First-principles data

r2SCAN+rVV10 gives GdAgHg$_{22}$Cd$_8$S$_{32}$ in P$\bar{4}$2m, tetragonal a density of 6.70 g/cm³, an energy above competing phases of 55 meV/atom and a cohesive energy of 2.48 eV/atom.
r2SCAN+D4 predicts that BiSbO$_2$S in P2$_1$/m, monoclinic has a bulk modulus of 23 GPa.
r2SCAN+rVV10 gives PbGeTeO6 in P312 a volume of 13.6 Å³/atom.
r2SCAN+U predicts that Cu$_2$Ni$_4$(TeO$_6$)(TeO$_3$)$_2$ in P$\bar{1}$, triclinic has a formation energy of -1.11 eV/atom.